Calculations on the pure-edge Lomer dislocation with b = a/2⟨110⟩ in zinc(II) sulfide (ZnS) (F-43m) (Burgers vector 1/2⟨110⟩, line along ⟨110⟩, glide plane (001), lowest core structure found, dipole array with cores 19 Å apart) with r2SCAN (remark: not checked against measurements; the crystal between the cell's cores is strongly sheared) yield a shortest Zn-S bond length at the S core of 2.20 Å, a maximum Zn–S bond length at the S core of 2.52 Å and a d(S-S) at the S core of 2.14 Å.